Compound & Symmetry & Case & Method & Quadrupole coupling eQVzz/h of ²⁷Al [MHz] & Net spin on the atom (in its Voronoi cell) [electrons] \\
\hline
α-Al2O3 & R-3c & Hf on Al's site, charge 0, spin 1/2, about C3 symmetry, nucleus: Al with 6 O at 1.84 to 1.97 Å, 3.62 Å from the atom with the most spin, mean of 3 alike & DD-PBE0 on HSE06 geometries & 2.43 & 0.001 \\